According to r2SCAN, Ir9LaSr2 (space group R-3m) has an ε2 at 0.5 eV excluding the intraband (Drude) term of 104, an ε2 at 0.75 eV excluding the intraband (Drude) term of 78, an ε2 at 1 eV excluding the intraband (Drude) term of 52, an ε2 at 1.25 eV excluding the intraband (Drude) term of 42, an ε2 at 1.5 eV excluding the intraband (Drude) term of 40 and an ε2 at 2 eV excluding the intraband (Drude) term of 29.

At the r2SCAN level, Zn3Au2Ca3 (space group Cmcm) shows an ε2 at 0.5 eV excluding the intraband (Drude) term of 107, an ε2 at 0.75 eV excluding the intraband (Drude) term of 63, an ε2 at 1 eV excluding the intraband (Drude) term of 41, an ε2 at 1.25 eV excluding the intraband (Drude) term of 29, an ε2 at 1.5 eV excluding the intraband (Drude) term of 16 and an ε2 at 2 eV excluding the intraband (Drude) term of 12.

At the r2SCAN level, Al3Zn3Ag2 (space group C2/m) shows an ε2 at 3 eV excluding the intraband (Drude) term of 13 and an ε2 at 5 eV excluding the intraband (Drude) term of 2.3.

According to r²SCAN+rVV10, BiSn2Sr (space group P4/mmm) has an ε2 at 3 eV excluding the intraband (Drude) term of 6.4 and an ε2 at 5 eV excluding the intraband (Drude) term of 4.9.